Simulation summary

formula; method; closest W separation at the energetically most favourable adsorption site [Å]; adsorption height at the most stable site, measured from the clean surface's topmost atom [Å]; Bader charge at the most stable site [e]; abs(μ_spin) on the adatom (Hirshfeld, lowest site) [μ_B]
single Si adatom on the W(110) surface; r2SCAN+rVV10; 2.43; 1.77; -0.33; 0.00